## La10US16 (P-4)
r²SCAN results
formation energy from the elements: -2.4 eV per atom

## Sr6Ga5N (R-3c)
r²SCAN results
formation energy from the elements: -0.6 eV per atom

## Mg3Ni8In (R3m)
r²SCAN results
formation energy from the elements: -0.1 eV per atom

## Ag3Au (I4/mmm)
r²SCAN results
formation energy from the elements: -0.1 eV per atom

## Ta2NbB4 (Immm)
r²SCAN results
formation energy from the elements: -0.8 eV per atom

## Na2SbO(OH)5 (P-1)
r²SCAN results
formation energy from the elements: -1.4 eV per atom

## Y6Si2Se3S (C2/m)
r²SCAN results
formation energy from the elements: -1.8 eV per atom

## BaScSb (P4/nmm)
r²SCAN+rVV10 results
formation energy from the elements: -1.0 eV per atom

## GdCoO3 (Pnma)
r²SCAN+U results
formation energy from the elements: -2.5 eV per atom

## Cu3Si2 (R-3m)
r²SCAN results
formation energy from the elements: 0.1 eV per atom

## K3PuSb2Te6 (C2/m)
r²SCAN+rVV10 results
formation energy from the elements: -0.9 eV per atom

## La3RuAl3Ge2 (P-62m)
r²SCAN results
formation energy from the elements: -0.8 eV per atom

## KEu4S5 (C2/m)
r²SCAN+rVV10 results
formation energy from the elements: -2.3 eV per atom

## Hf4AuZn3 (Pmm2)
r²SCAN results
formation energy from the elements: -0.3 eV per atom

## Tb2ZrS5 (Pnma)
r²SCAN results
formation energy from the elements: -2.2 eV per atom

## Ir2AgSn4 (R-3m)
r²SCAN results
formation energy from the elements: -0.2 eV per atom

## Y3NTe3 (Pnma)
r²SCAN+rVV10 results
formation energy from the elements: -1.8 eV per atom

## rubidium lithium sulfate (P2_1/c)
r²SCAN results
formation energy from the elements: -2.1 eV per atom

## K3Pm2DyTe6 (C2/m)
r²SCAN+rVV10 results
formation energy from the elements: -1.7 eV per atom

## V2Te3 (P-1)
r²SCAN results
formation energy from the elements: -0.6 eV per atom

## Fe4OF7 (Cm)
r²SCAN+U results
formation energy from the elements: -2.4 eV per atom

## Ti6ON (P-31c)
r²SCAN results
formation energy from the elements: -1.3 eV per atom

## V2Fe5 (I4/mmm)
r²SCAN results
formation energy from the elements: -0.1 eV per atom

## Sc2FeGa8 (P4/mmm)
r²SCAN results
formation energy from the elements: -0.4 eV per atom